Computed values

crystal, symmetry, theory, "near-Fermi-level density of states (DOS, window half-width ≈ 0.4 eV) [states/eV per atom]"
intermetallic Ti₂AgAl₃, C2/m, GGA-PBEsol, 0.524